DFT results

According to DFT (r2SCAN), perovskite BiInO$_3$ (Pna2$_1$, No. 33) has a density of 8.73 g/cm3, an E$_{hull}$ (compound itself excluded from the hull) of 29 meV/atom and an energy of cohesion of 4.18 eV per atom.